Computed values

crystal & space group & theory & result \\
\hline
NaAgCO3 & #194 & r²SCAN & mass density 4.336 g cm⁻³; mean NN distance 1.681 Å; unit-cell parameter a 5.200 Å; length of lattice vector c 6.243 Å; mean separation ⟨d⟩ between sodium and its 6 closest neighbors 2.316 Å; mean separation ⟨d⟩ between silver and its 6 closest neighbors 2.609 Å \\
Sc2Al3InN6 & #8 & GGA-PBE & mass density 4.921 g cm⁻³; mean NN distance 2.101 Å; unit-cell parameter a 15.95 Å; lattice constant b 3.077 Å; length of lattice vector c 5.392 Å; angle between the a and c axes of the conventional cell 109.4 ° \\
Bi2O2Te (bismuth oxytelluride) & #12 & GGA-PBEsol & mass density 9.648 g cm⁻³; mean NN distance 2.548 Å; mean separation ⟨d⟩ between tellurium and its 20 closest neighbors 3.646 Å \\
ordered In0.4Ga0.6N & #5 & GGA-PBEsol & mass density 6.565 g cm⁻³; mean NN distance 1.991 Å; unit-cell parameter a 10.41 Å; lattice constant b 4.699 Å; length of lattice vector c 7.375 Å; angle between the a and c axes of the conventional cell 134.5 ° \\